Simulation summary

formula; symmetry; case; theory; remark; result
W3Ta; Ama2, #40; -; DFT (r2SCAN); -; E_f 0.05 eV per atom
Cd2PtAg; Pmmm, #47; -; HISS; -; "density of states within about 0.2 eV of the Fermi energy 0.264 states/eV per atom; mean magnitude of the group velocity on the Fermi surface 11.73 10⁵ m/s"
Ru2AuAl3; P4/mmm; -; rMS-RPBEl; doubtful: it includes the strain energy of another functional's geometry; E_f -0.71 eV per atom
SrCaO4; C2; +3% biaxial strain in the (001) plane; r2SCAN-L; -; "energy relative to the unstrained structure 9.597 meV atom⁻¹; average of the two in-plane principal stresses (tension taken as positive) 3.988 GPa"
Sb3GaN2As2; Cmm2, #35; in the unit cell of In3GaN2As2; DFT-PBEsol; without LO-TO splitting; ω_max(Γ) 613 cm-1
CsMnSe2; I-4m2, #119; -; DFT (r2SCAN); -; "density ρ 4.692 g/cc; average nearest-neighbor distance 2.770 Å; a 4.038 Å; c-axis length 15.01 Å; mean distance d_avg of the 8 nearest atoms from the Cs site 3.693 Å"
In3Ga2P4As; Imm2, #44; -; SevenNet-0 (machine-learned potential); -; bulk elastic modulus 60 GPa
GeSiC; P3m1, #156; under 1.5 GPa pressure; GFN1-xTB (tight binding); -; volume per atom 15.2 Å^3/atom